DFT results

At the harmonic transition-state theory on optB88-vdW//rev-vdW-DF2 level, the reaction CH3OH* → CH3* + OH* on Ru(10-15) precovered with 1.2 dmbd per nm² (1.69 nm² cell, dmbd: 2,3-dimethylbutadiene) (remark: the same calculation in rev-vdW-DF2 missed its lab check on clean surfaces' barriers) shows a log10 of the forward rate constant in s⁻¹ at 200 °C of 0.3, a log10 of the forward rate constant in s⁻¹ at 300 °C of 2.5, a log10 of the forward rate constant in s⁻¹ at 400 °C of 4.0, a log10 of the reverse rate constant in s⁻¹ at 300 °C, per site at unit coverages of -11.0 and a log10 of the reactive sticking coefficient at 300 °C, neglecting site blocking by the layer of -5.4.